Compound, Case, Functional, Remark, Result
amorphous InGaZnO4 surface with 6.9 OH nm⁻², "etch step *In + *OH + HF(g) + NH3(g) → *In-F + H2O(g) + NH3(g) (HF turning OH into H2O, with NH3 as the proton's relay, with its F going to In), 1.16 nm² supercell", ωB97M-V//r2SCAN+rVV10, "not checked against measurements; a barrierless path may exist; a better way to the gas may need less; a higher saddle may lie on the way; one patch of a glass that a learned potential made; other bonds change too; the saddle covers only a later part of the step; the surface is metastable, as it has a lower form", "E_a,overall (largest rise from any state to a later one, incl. desorption) 1.47 eV"
dissociation of adsorbed AlHCl2 into adsorbed AlCl2 and H on Mo(110), -, r2SCAN+rVV10//rev-vdW-DF2, this method puts whole depositions too far uphill, "reaction energy E_rxn, non-interacting separate adsorbates -0.19 eV"
C2H6 adsorbed on amorphous Si3N4 with 4.3 NH2 and 4.3 NH per nm², "coverage 0.86 per nm², intact", rev-vdW-DF2//r2SCAN+rVV10, "not checked against measurements; one small patch, and a learned potential made the glass; the surface is metastable, as it has a lower form", "energy of adsorption, negative when adsorption is favorable -0.26 eV"
amorphous SiO2 with 4.1 OH per nm², "reaction benzaldehyde → C7H6O* (in which the surface's O-Si bond parts), 1.45 nm² cell", r2SCAN+rVV10, one patch of a glass that a learned potential made; the slab has a lower form, Bader charge on the reacting Si atom in the transition state 3.35 e; Bader charge on the reacting C atom in the transition state 0.93 e